Simulation summary

Formula	Symmetry	Functional	Surface energy σ [J m⁻²]
(221) TbPt2CuGa2 surface	Cmmm	r2SCAN	1.37